First-principles data

Within r2SCAN on r2SCAN+rVV10 geometries, a surface Ru atom (bonded to 9 Ru, and to Cl of the adsorbate; level with the adsorbate-free surface's top heavy atom; one of 9 alike) beside reacted GeCl4 (split into ClGe (on Ru) and 3 × Cl (on Ru)) on bare Ru(0001) (coverage 0.99 per nm²) (remark: other products may be lower) is found to have a Bader charge of Ru (ground state) of 0.12 e, a Bader charge of Ru (with the core hole, counting its charge) of -0.17 e and a range of the initial-state Ru 3d5/2 shifts over the like atoms (highest less lowest) of 0.11 eV. dissociation of adsorbed C$_2$H$_6$ into adsorbed C$_2$H$_5$ and an adsorbed H atom on Ni-terminated δ-Ni$_2$Si(100) (axes b < a < c) was studied in rev-vdW-DF2 (remark: not checked against measurements), where its reaction energy (each species adsorbed separately) equals 0.28 eV. Within r2SCAN ΔSCF on r2SCAN+rVV10 geometries, a surface O atom (bonded to Si, and to Al of the adsorbate; 0.6 Å below the adsorbate-free surface's top heavy atom; one of 2 alike) beside the adsorbed product of the step O-H* + O-AlMeCl* → (O)2AlCl* + CH4 (earlier: AlMe2Cl monomer binds at O-H and loses Me as CH4) on amorphous SiO$_2$ with a surface OH density of 4.1 nm⁻² (at a coverage of 0.69/nm²) (remark: its lab check passed, but had no case like this; one small patch, and a learned potential made the glass; the surface is metastable, as it has a lower form; the product may have lower forms) is found to have a core-level O 1s binding energy (from the vacuum level of the adsorbate-free surface, calibrated to one measured line) of 537.12 eV, a core-level O 1s binding-energy shift (relative to the substrate's own line) of -1.09 eV, an initial-state part of the O 1s shift (relative to the substrate's own line) of -1.11 eV and a final-state (screening) part of the O 1s shift (relative to the substrate's own line) of 0.02 eV. Within r2SCAN (VASP), Y on Ga's site at the antiphase boundary on (110) in GaP (F-43m) (after sliding sideways from the ideal structure, charge 0) is found to have a relaxation volume (far from the fault) of 19.3 Å³.